{"compound": "WNiPb2O6", "space_group": "Fm-3m", "method": "SCAN", "net magnetization [μB per atom]": 0.20}
{"compound": "SnCuAg", "space_group": "I4/mmm", "system": "(001) face, 6.4-Å-thick slab", "method": "PBE", "remark": "doubtful: the k-mesh, or the interpolation on it, may be too coarse", "electronic DOS in a window of about ±0.2 eV centered on the Fermi energy [states/eV per atom]": 0.236}
{"compound": "PdRbCsBr3Cl3", "space_group": "C2", "method": "r²SCAN", "computed band gap [eV]": 0.82}
{"compound": "Al2PSb", "space_group": "R3m", "system": "(11-20) face, 8.2-Å-thick slab", "method": "HSE06@PBE", "computed E_g (direct) [eV]": 1.818}
{"compound": "WTe2", "space_group": "Pmn21", "system": "As_Te defect (site 3 of 4), substituted fraction x = 1/16", "method": "r²SCAN+rVV10", "remark": "doubtful: it includes the strain energy of another functional's geometry", "ΔE_sub [eV]": 0.46}
{"compound": "FeB-type ZrSi", "system": "(100) face, 10.4-Å-thick slab", "method": "PBEsol", "electronic DOS in a window of about ±0.2 eV centered on the Fermi energy [states/eV per atom]": 0.544}
{"compound": "LaKO2", "space_group": "R-3m", "system": "Cr_La defect, substituted fraction x = 1/7", "method": "r²SCAN", "net μ_spin per cell [μB]": 2.999, "maximum site-projected spin moment [μB]": 2.902}
{"compound": "CaPbO2", "space_group": "Pmma", "system": "(100) face, 4.9-Å-thick slab", "method": "LAK", "remark": "doubtful: it includes the strain energy of another functional's geometry", "surface energy σ [J/m^2]": 0.38}
{"compound": "HfSiO4", "space_group": "I41md", "method": "PBE", "remark": "doubtful: it includes the strain energy of another functional's geometry", "formation enthalpy [eV per atom]": -2.86, "experiment": "HfSiO4 (hafnon (zircon structure), I41/amd): formation enthalpy -2050.6 kJ/mol (298 K, drop solution calorimetry)"}
{"compound": "PtCu4", "space_group": "R-3m", "system": "neutral Cu vacancy (next to 9 Cu and 3 Pt), 35-atom cell", "method": "r²SCAN", "electronic DOS in a window of about ±0.4 eV centered on the Fermi energy [states/eV per atom]": 0.319}
{"compound": "GeSi7", "space_group": "Amm2", "system": "neutral V_Si defect (site 1 of 5), 32-atom host supercell, Si-rich regime", "method": "PBE", "remark": "doubtful: it includes the strain energy of another functional's geometry", "energy of formation [eV]": 2.67}
{"compound": "rock-salt HfN", "space_group": "Fm-3m", "system": "neutral C interstitial, 32-atom cell, N-rich", "method": "PET-MAD-S 1.6 (machine-learned potential)", "energy of formation [eV]": 4.24}
{"compound": "TiZrO4", "space_group": "Pmma", "system": "(100) face, 7.8-Å-thick slab", "method": "PBE", "remark": "doubtful: it includes the strain energy of another functional's geometry", "surface energy σ [J/m^2]": 0.64}
{"compound": "NbC", "space_group": "F-43m", "system": "(110) face, 10.3-Å-thick slab", "method": "SevenNet-0 (machine-learned potential)", "surface energy σ [J/m^2]": 1.79, "experiment": "NbC (Fm-3m): mean surface energy 2.35 J/m²"}
{"compound": "SnInCuO4", "space_group": "Imma", "method": "PBEsol", "lattice parameter along the a axis [Å]": 6.037, "b lattice parameter [Å]": 6.430, "unit-cell edge length c [Å]": 9.158, "calculated density [g/cc]": 6.747, "⟨d_NN⟩ [Å]": 2.063, "average distance d_avg from In to the 6 nearest atoms [Å]": 2.186}
{"compound": "TiReSi", "space_group": "P-62m", "method": "PBE", "electronic DOS in a window of about ±0.2 eV centered on the Fermi energy [states/eV per atom]": 0.237}